## monoclinic PdPt3GeSi3 (No. 6)
DFT-PBE results
mixing enthalpy with respect to Pm Pt4GeSi3 and Pm Pd4GeSi3: -3.006 meV per atom

## monoclinic Pd2Pt2GeSi3 (No. 6)
DFT-r2SCAN results
remark: doubtful: it includes the strain energy of another functional's geometry
mixing enthalpy with respect to Pm Pt4GeSi3 and Pm Pd4GeSi3: -10.27 meV per atom